Compound & Case & Method & Remark & Result \\
\hline
amorphous In2O3 & nearest metal to an H on metal at interstitial H (charge -1) & HSE06 ΔSCF on r2SCAN geometries & not checked against measurements; a learned potential made the glass; some sites aren't minima in HSE06; some sites include a lasting rearrangement of the glass; most sites probably have a lower form & 1σ spread of the In 3d core-level binding-energy shift over 28 sites where that atom is In 0.22 eV \\
amorphous In-Ga-Zn oxide (In:Ga:Zn = 3:1:2) & nearest metal to an H on metal at an O vacancy holding one H (charge -1; with two electrons trapped on metals) & LAK ΔSCF on r2SCAN geometries & not checked against measurements; a learned potential made the glass; most sites may ionize in a larger cell; some sites aren't minima in HSE06; some sites include a lasting rearrangement of the glass; most sites are probably less stable than at charge +1 & 1σ spread of the In 3d core-level binding-energy shift over 7 sites where that atom is In 0.15 eV \\
non-crystalline In-Zn oxide of metal composition In:Zn = 1:2 & metal atom (of those within 4 Å) whose 1s level changes most at interstitial H (charge +1) & LAK ΔSCF on r2SCAN geometries & not checked against measurements; a learned potential made the glass; some sites include a lasting rearrangement of the glass & 1σ spread of the In 3d core-level binding-energy shift over 6 sites where that atom is In 0.18 eV \\
amorphous 1:3:6 indium-gallium-zinc oxide & metal with a share of the trapped electrons at an O vacancy holding one H (charge -1; with two electrons trapped on metals) & HSE06 ΔSCF on r2SCAN geometries & not checked against measurements; a learned potential made the glass; most sites may ionize in a larger cell; some sites aren't minima in HSE06; some sites include a lasting rearrangement of the glass; most sites are probably less stable than at charge +1 & 1σ spread of the In 3d core-level binding-energy shift over 8 sites where that atom is In 0.34 eV \\